First-principles data

At the DFT (r2SCAN) level, Cl substituting for Te (site 2 of 2) in Cd2Hg2SeTe3 (Amm2) (1 in 12) shows a unit cell dimension a of 4.568 Å, a unit cell dimension b of 9.248 Å, a lattice constant c of 12.87 Å, a ⟨dNN⟩ (dopant site, 4-fold coordination) of 3.003 Å and a relative variation of the volume per atom of 0.554 %. According to r2SCAN+D3(BJ), an aluminum-on-tin substitution (Al_Sn) in SnSe5 (#12) (1 in every 6 substituted) has a unit cell dimension a of 12.37 Å, a unit cell dimension b of 3.770 Å, a lattice constant c of 6.441 Å, a ⟨dNN⟩ (dopant site, 6-fold coordination) of 2.563 Å and a relative variation of the volume per atom of -2.275 %. According to hybrid DFT (HSE06), S substituting for Te in LaTlSeTe (R3m) (25% S) has a unit cell dimension a of 4.489 Å, a lattice constant c of 23.70 Å, a ⟨dNN⟩ (dopant site, 6-fold coordination) of 3.296 Å and a relative variation of the volume per atom of -2.449 %. At the DFT (r2SCAN) level, Ta4NbMoC3 (#156) shows a unit cell dimension a of 3.110 Å and a lattice constant c of 14.69 Å.